DFT results

SrBi2S4 (strontium bismuth sulfide) (space group Cmcm, no. 63), sulfur-site arsenic (AsS) (next to 4 Bi), dopant: As, 4.17% / HSE06 hybrid DFT / computed widest band gap in the vicinity of the Fermi level: 0.890 eV / computed gap between the highest occupied and lowest unoccupied levels: 0.890 eV / total magnetization of the cell: 1 μ_B / highest spin magnetic moment among all atomic sites: 0.600 μ_B